| formula | space group | system | theory | remark | result | experiment |
|---|---|---|---|---|---|---|
| AgAu3Sn4 | #51 | on the lattice of Au3CuSn4 | LDA (VWN) | - | calculated band gap 0.00 eV | - |
| HfO4Zr | #115 | +2% biaxial strain in the (001) plane | DFT-PBE | - | min. optical phonon freq. at Γ (imag. as negative) -54.84 cm⁻¹ | - |
| Se3W | #221 | - | DFT-r2SCAN | doubtful: it includes the strain energy of another functional's geometry | formation energy 0.22 eV per atom | - |
| Al2CoNi | #123 | - | DFT-PBEsol | - | crystal density 6.195 g/cm3; mean nearest-neighbor separation 2.457 Å; lattice parameter a 2.828 Å; c 5.752 Å; ⟨dNN⟩ (Ni site, 8-fold coordination) 2.475 Å | - |
| Bi2MnSe2Te2 | #160 | - | rev-vdW-DF2 | - | maximum local spin moment 4.200 Bohr magnetons | - |
| 3R-WS2 | R3m | - | GW (G₀W₀@PBE) | - | calculated band gap 1.30 eV | optical gap = 2.07 eV (3R) |
| Ga4InN5 | #160 | +3% biaxial strain in the (0001) plane, other dimensions held | DFT (LDA) | - | hole conductivity effective mass (directional harmonic mean) 0.357 m0; avg. in-plane stress (+ = tension) 11.70 GPa | - |
| Na6OS5 | #143 | - | DFT-PBEsol | - | volume per atom 21.5 Å3/atom | - |
| Ba4Sc2Ni2O9 | Fmmm | - | PBE+U | - | lattice parameter a 8.334 Å; b lattice parameter 8.493 Å; c 15.74 Å | - |
| O5VW | #31 | -2.4% biaxial strain in the (001) plane | LAK | - | average DOS within approximately ±0.4 eV of the Fermi level 0.135 states/eV per atom; spin polarization ratio near the Fermi energy 73.73 %; maximum local spin moment 0.891 Bohr magnetons | - |
| C6Si5Ti | #156 | - | SCAN | - | calculated direct gap Eg,dir 1.718 eV | - |
| ClFe2Sb | - | ultrathin sheet, on the lattice of Fe2AsCl | DFT-PBE | - | magnetic moment 1.26 μ_B/atom | - |